First-principles data

Compound	Space group	Functional	ΔE$_{f}$ [eV per atom]
ordered PdTeSe0.5S0.5	Pm	AM05	-0.30
trigonal AuNiPdSn$_{2}$	P3m1	PET-OMat-S (machine-learned potential)	-0.25
tetragonal AlTaTiW	P4mm	RPA@r2SCAN	-0.21
trigonal Cd$_{2}$Se$_{2}$TeZn	P3m1	r2SCAN meta-GGA	-0.70
rhombohedral InLaNi$_{2}$	R$\bar{3}$m	MS-PBEl	-0.36
hexagonal GaPt$_{2}$Sc	P6$_{3}$/mmc	DFT (PBEsol)	-1.03
orthorhombic CaCdS$_{4}$Zn$_{2}$	Amm2	r2SCAN meta-GGA	-1.18
K2SrI4	C2/m	DFT (PBEsol)	-1.72
hexagonal C$_{2}$Hf$_{4}$SSi	P$\bar{6}$m2	BEEF-vdW	-1.07
rhombohedral Be$_{3}$MgSeTe$_{3}$	R3m	DFT (PBEsol)	-0.48
Cs4Ag2TaNbSe8	F222	rev-vdW-DF2	-0.97
trigonal Br$_{6}$CsLiSn	P312	rev-vdW-DF2	-1.33
rhombohedral InS$_{2}$Y	R$\bar{3}$m	HSE06 hybrid DFT	-1.58
hexagonal CNiV	P$\bar{6}$2m	r2SCAN+rVV10	-0.16
rhombohedral GeSSc$_{2}$	R$\bar{3}$m	SCAN	-1.52
tetragonal AlCuGa	I4mm	MACE-MPA-0 (machine-learned potential)	-0.05